DFT results

Nb2NiPd [P4/mmm] was studied in r2SCAN, where its width of hyperbolic range equals 0.00 eV and its mean interband ε2 from 800 to 2500 nm equals 50.
Within r2SCAN, Hf₂CuN [#63] is found to have a width of hyperbolic range of 0.00 eV and a mean interband ε2 from 800 to 2500 nm of 29.
Within r2SCAN, Y₅Sc₄ [#139] is found to have a width of hyperbolic range of 0.00 eV and a mean interband ε2 from 800 to 2500 nm of 32.
Within r2SCAN, Mn₂Si [#189] is found to have a width of hyperbolic range of 0.00 eV and a mean interband ε2 from 800 to 2500 nm of 32.
Within r2SCAN, Y₅Ir₃ [#193] is found to have a width of hyperbolic range of 0.00 eV and a mean interband ε2 from 800 to 2500 nm of 44.
lanthanum tritelluride [#63] was studied in r²SCAN+rVV10, where its width of hyperbolic range equals 1.90 eV and its mean interband ε2 from 800 to 2500 nm equals 13.
Sc₄Rh₂Ir [#166] was studied in r2SCAN, where its width of hyperbolic range equals 0.00 eV and its mean interband ε2 from 800 to 2500 nm equals 34.
Within r2SCAN, Li₄Pd₂TlGe [#115] is found to have a width of hyperbolic range of 0.00 eV and a mean interband ε2 from 800 to 2500 nm of 33.
Hf₃SnN₂ [#194] was studied in r2SCAN, where its width of hyperbolic range equals 0.00 eV and its mean interband ε2 from 800 to 2500 nm equals 38.
Hf6VAs2 [P-62m] was studied in r2SCAN, where its width of hyperbolic range equals 0.00 eV and its mean interband ε2 from 800 to 2500 nm equals 44.
CuAg₄Ga₂ [#65] was studied in r2SCAN, where its width of hyperbolic range equals 0.00 eV and its mean interband ε2 from 800 to 2500 nm equals 35.
Within r2SCAN, LaIrInGa₄ [#123] is found to have a width of hyperbolic range of 0.00 eV and a mean interband ε2 from 800 to 2500 nm of 29.
Within r2SCAN, La₃Pd₄Si₂ [#12] is found to have a width of hyperbolic range of 0.00 eV and a mean interband ε2 from 800 to 2500 nm of 31.
Zn₂In₂Sn [#127] was studied in r2SCAN, where its width of hyperbolic range equals 0.00 eV and its mean interband ε2 from 800 to 2500 nm equals 91.
Within r2SCAN, Sr2Ni4InSb3 [P-4m2] is found to have a width of hyperbolic range of 0.00 eV and a mean interband ε2 from 800 to 2500 nm of 23.
Within r2SCAN, Ni₂SiP [#59] is found to have a width of hyperbolic range of 0.00 eV and a mean interband ε2 from 800 to 2500 nm of 24.
Within r2SCAN, ZrCo₄Zn₈ [#139] is found to have a width of hyperbolic range of 0.00 eV and a mean interband ε2 from 800 to 2500 nm of 40.
Within r2SCAN, Mg₂InGa [#123] is found to have a width of hyperbolic range of 0.00 eV and a mean interband ε2 from 800 to 2500 nm of 21.
Within r2SCAN, ScNi2As2 [P4/nmm] is found to have a width of hyperbolic range of 0.00 eV and a mean interband ε2 from 800 to 2500 nm of 34.
Mg₂NiIn [#123] was studied in r2SCAN, where its width of hyperbolic range equals 0.00 eV and its mean interband ε2 from 800 to 2500 nm equals 49.
Within r2SCAN, ErZnGa [P63/mmc] is found to have a width of hyperbolic range of 0.08 eV and a mean interband ε2 from 800 to 2500 nm of 36.
Within r2SCAN, Pd₃Ge [#63] is found to have a width of hyperbolic range of 0.00 eV and a mean interband ε2 from 800 to 2500 nm of 31.
Within r2SCAN, Au₃InGaSb [#11] is found to have a width of hyperbolic range of 0.00 eV and a mean interband ε2 from 800 to 2500 nm of 72.
Au₂InGa [#11] was studied in r2SCAN, where its width of hyperbolic range equals 0.00 eV and its mean interband ε2 from 800 to 2500 nm equals 62.